Simulation summary

formula; symmetry; system; method; result
A15-type GeV3; -; sheared by +5.4% between the [110] and [001] axes; HISS; "average DOS within approximately ±0.2 eV of the Fermi level 0.656 states/eV per atom; strain energy 3.490 meV atom⁻¹; shear stress component 1.248 GPa"
tetragonal N5NiZr4; I4/m; -; DFT-PBEsol; net magnetization 0.13 μB per atom